Calculations on Ti(N(CH3)2)2Cl2 adsorbed on Al-terminated Al3Ti(110) precovered with 2.9 N(CH3)2 per nm² (lateral cell area: 1.4 nm²) with rev-vdW-DF2 (remark: the layer rearranges into a higher form than its reference, and a lower one may exist) yield a nearest-neighbour Ti_ads–Al_surf distance of 2.96 Å, a shortest Ti-Ti bond length at the adsorbate/surface interface of 3.03 Å, a nearest-neighbour N_ads–Al_surf distance of 2.06 Å, a nearest-neighbour Cl_ads–Al_surf distance of 2.34 Å, a maximum Ti-N bond length within the adsorbate of 2.17 Å and a maximum C-N bond length within the adsorbate of 1.47 Å.